DFT results

- beta-Ga2O3 (space group C2/m), N on O's site next to S on O's site, in its lowest form at each charge: HSE06 hybrid DFT (remark: not checked against measurements) relaxation volume (charge +3, Fermi level at the valence band top) 14.6 Å³, relaxation volume (charge +3, Fermi level at the conduction band bottom) 36.9 Å³, slope of the formation energy with tensile biaxial strain in the (001) plane (charge +3, Fermi level at the valence band top) -92 meV/%, slope of the formation energy with tensile strain under uniaxial stress along [100] (charge +3, Fermi level at the valence band top) 19 meV/%